Calculated properties

Q: What does HSE06 on r2SCAN geometries give for a recoiling N atom in Si3N4 (β-Si3N4 structure, off the threefold axes, bonded to 3 Si, 182-atom cell at 0 K, kicked along [-0.03 -0.1 0.13 1], 60° from pointing at a bonded neighbour, on a line that passes 0.3 Å from the Si atom 3.4 Å ahead, one trajectory after a recoil of 56.3 eV) (remark: not checked against measurements)?
A: The total formation energy of the relaxed residual defects is 10.79 eV.

Q: What does DFT (r2SCAN) give for a recoiling N atom in AlN in P63mc (wurtzite structure, bonded to 4 Al, 192-atom cell at 0 K, kicked about 3° off the line of one of its bonds, towards that neighbour, 3° from pointing at a bonded neighbour, 71° from the c axis, on a line that passes 0.1 Å from the Al atom 1.9 Å ahead, one trajectory after a recoil of 39.1 eV) (remark: not checked against measurements)?
A: The total formation energy of the relaxed residual defects is 11.66 eV.

Task: estimate the RPBE on r2SCAN geometries result for the Al knock-on in Al₂O₃ (aluminum oxide) (corundum structure, bonded to 6 O, 190-atom cell at 0 K, kicked along [0.57 0.43 -1 -0.31], 3° from pointing at a bonded neighbour, on a line that passes 0.1 Å from the O atom 1.9 Å ahead, one trajectory after a recoil of 39.1 eV) (remark: not checked against measurements).
Answer: total formation energy of the relaxed residual defects 10.90 eV

Q: What does PBEsol on r2SCAN geometries give for the Si knock-on in SiGe in F4̄3m (bonded to 4 Ge, 144-atom cell at 0 K, kicked along [-1 -0.72 0.65], 11° from pointing at a bonded neighbour, on a line that passes 0.5 Å from the Ge atom 2.4 Å ahead, one trajectory after a recoil of 20.6 eV) (remark: not checked against measurements)?
A: The total formation energy of the relaxed residual defects is 5.42 eV.

Task: estimate the HSE06 on r2SCAN geometries result for a recoiling C atom in SiC in F-43m (bonded to 4 Si, 184-atom cell at 0 K, kicked along [-0.08 -1 -0.75], 33° from pointing at a bonded neighbour, on a line that passes 0.5 Å from the C atom 3.0 Å ahead, one trajectory after a recoil of 29.7 eV) (remark: not checked against measurements).
Answer: total formation energy of the relaxed residual defects 6.32 eV

Q: What does RPBE on r2SCAN geometries give for the Ge knock-on in Ge (germanium) in Fd3̄m (bonded to 4 Ge, 144-atom cell at 0 K, kicked along [0.69 1 -0.38], 54° from pointing at a bonded neighbour, on a line that passes 1.3 Å from the Ge atom 4.5 Å ahead, one trajectory after a recoil of 27.1 eV) (remark: not checked against measurements; may depend on the cell's size, as an interstitial ended nearer an image of its vacancy)?
A: The total formation energy of the relaxed residual defects is 4.68 eV.